Calculations on tellurium on the sulfur site (Te$_{\mathrm{S}}$) (3-fold site) in NaH$_2$S$_2$O$_4$ in C2, #5 (1 of 8 replaced) with HSE06 yield a calculated widest band gap in the vicinity of the Fermi level of 3.655 eV and a calculated E$_{gap}$ (HOMO-LUMO) of 3.655 eV.

With PBEsol, we obtain for μ-Ta$_6$Co$_7$ an enthalpy of formation of -0.28 eV atom⁻¹.

With HSE06, we obtain for lutetium on the magnesium site (Lu$_{\mathrm{Mg}}$) in ringwoodite (Mg$_2$SiO$_4$) (1 of 8 replaced) a lattice parameter along the a axis of 8.211 Å, a mean distance between the dopant and its 6 nearest neighbours of 2.215 Å and an atomic volume change ΔΩ/Ω$_0$ of 5.733 %.

With r2SCAN+rVV10, we obtain for a sheet of NbFeS5 in P21/m (1 layer) a net magnetization of 0.23 μ_B/atom.

Calculations on TaSn$_4$Se$_{10}$ in P$\bar{3}$m1, #164 with r2SCAN+D3(BJ) yield a lattice parameter along the a axis of 3.760 Å and a c of 31.18 Å.

Calculations on the (10-10) surface of La3NiIn3Ge2 in P-62m (12.9 Å film) with optPBE-vdW (remark: doubtful: it includes the strain energy of another functional's geometry) yield an E$_{surf}$ of 0.89 J m-2.

With PBEsol, we obtain for MgNi$_3$PdAg$_4$ in Imm2, #44 a volume of 14.3 Å³ per atom.

With r²SCAN, we obtain for the (100) surface plane of Ta$_2$Ni$_3$ in P4/nmm, #129 (6.3-Å-thick slab) a near-Fermi-level density of states (DOS, window half-width ≈ 0.2 eV) of 0.974 states/eV per atom.

Calculations on MgPt$_4$Pd$_4$ in I4/mmm, #139 with MACE-MPA-0 (machine-learned potential) (remark: without LO-TO splitting) yield a highest Γ-point phonon frequency of 261 cm^-1.

Calculations on a (110) film of V4WRu (about 8 Å thick) with HSE06 yield a workfunction of 4.80 eV.

With LDA, we obtain for Ca$_2$CdAsSb in Cmc2$_1$, #36 an enthalpy of formation of -0.92 eV atom⁻¹.

With r²SCAN, we obtain for the (11-20) surface of Zr2PbC in P63/mmc (6.7 Å film) an E$_{surf}$ of 1.87 J m-2.